First-principles data

Sc2SeS in P63/mmc, No. 194 / WC / mean atomic volume 18.3 Å³ per atom